Simulation summary

DD-r2SCAN gives interstitial Cu in α-quartz SiO2 (space group P3221) (net spin 1 μB at charge 0 and 0 μB at charge -1, in a metastable form at charge 0) (remark: one charge is never the lowest (negative U); such values missed their lab check) an emission width at 0 K (electron capture at charge 0) of 0.61 eV and an emission width at 0 K (hole capture at charge -1) of 0.56 eV.